formula, system, method, remark, C_Q (e²qQ/h) of ¹¹⁵In [MHz], ηQ
a-InGaZnO₄, "In atom (neighbours O at 2.09, 2.10, 2.12, 2.17 and 2.50 Å; nearest metal In at 3.18 Å; 2.4 Å from the defect) at an O vacancy (charge +2; the missing O was bonded to 3 In and 1 Zn; nearest metals In at 2.1 Å, Zn at 2.2 Å, In at 2.4 Å, In at 2.9 Å and Ga at 3.0 Å)", LAK on r2SCAN geometries, "such values missed their lab check, which had only other elements; a learned potential made the glass", 385, 0.67